Calculated properties

gas-phase reaction HfCpCl3 + HOSiH2OSiH2OH → Hf(OSiH2OSiH2OH)Cl3 + CpH, second reactant: a molecular model of a pair of neighbouring silanols; surface modeled: silica / ωB97X-D3(BJ) / H-O Mayer bond order (longer reacting bond in the second reactant) 0.93
gas-phase reaction WCl5 + HOSiH2OSiH2OH → W(OSiH2OSiH2OH)Cl4 + HCl, second reactant: a molecular model of a pair of neighbouring silanols; surface modeled: silica / ωB97X-D3(BJ) / H-O Mayer bond order (longer reacting bond in the second reactant) 0.93
reactant complex (RC) for Si(CH3)3(OCH3) + HOSiH2OSiH2OH → Si(CH3)3(OSiH2OSiH2OH) + CH3OH in the gas phase, singlet; path: proton relay through the neighboring OH; second reactant: a molecular model of a pair of neighbouring silanols; surface modeled: silica / ωB97X-D3(BJ) / Mayer bond order (MBO) of the shorter H–O bond made in the reaction 0.06 / H–O bond length (longer bond formed by the reaction) 3.13 Å / Mayer BO of the longer H-O bond created by the reaction 0.00